First-principles data

1. 2H-SnS₂, S-site Te, 1 in 18: vdW-DF3-opt1 (remark: doubtful: it includes the strain energy of another functional's geometry) ΔE_sub 0.9 eV
2. InGaSn₂ intermetallic [P4/mmm], Ga-site Cd, 1 in 8: r2SCAN+D3(BJ)-ATM (remark: doubtful: the k-mesh, or the interpolation on it, may be too coarse) ΔE_sub 0.5 eV